Computed values

1. Ba2Pd6SiAs (R-3m), (11-20) surface plane, film thickness 10.0 Å: LDA (remark: doubtful: it includes the strain energy of another functional's geometry) surface energy γ 1.15 J/m²
2. Be2ZnCd2SSe4 (Cm): PBEsol atomic volume 21.4 Å3/atom
3. BaCaLa2Rh (P2/m): HISS density of states within about 0.4 eV of the Fermi energy 0.750 states/eV per atom
4. ScPd5Sb (P4/mmm), neutral Sc-on-Sb antisite, 28-atom cell: AM05 density of states within about 0.4 eV of the Fermi energy 0.257 states/eV per atom
5. Ba3Ca (P-6m2), (11-20) surface, 8.4 Å film: vdW-DF3-opt2 (remark: doubtful: a label or description may not fit the structure that was computed) vacuum work function 2.61 eV
6. Nb3C2 (R-3c), neutral Nb interstitial, 40-atom cell: HSE06 density of states within about 0.4 eV of the Fermi energy 0.332 states/eV per atom
7. Zr3Ti2Ag (P4/mmm), (110) surface plane, film thickness 6.5 Å: PBEsol surface energy γ 1.74 J/m²
8. KNaH2 (P4/mmm): PBEsol atomic volume 18.1 Å3/atom
9. Cs4Sb2O5 (Cm), neutral vacant cesium site (site 4 of 4), 44-atom cell, chemical potentials of the pure elements: PBEsol E_f 3.34 eV
10. VW2Ge3Si3 (I4mm), (110) surface plane, film thickness 9.1 Å: PBEsol density of states within about 0.2 eV of the Fermi energy 0.700 states/eV per atom
11. Pb6SSe4Te (P1): SOGGA11 theoretical widest DOS gap near the Fermi level EF 0.318 eV, theoretical E_gap (HOMO-LUMO) 0.318 eV
12. Ir4Co (I4/m): PBEsol density of states within about 0.2 eV of the Fermi energy 1.101 states/eV per atom, spin polarisation in the vicinity of the Fermi level 0.66 %, Hill-averaged shear modulus GH 210.7 GPa, E_Hill 523.9 GPa, stiffness matrix element C11 592.0 GPa, stiffness matrix element C12 212.2 GPa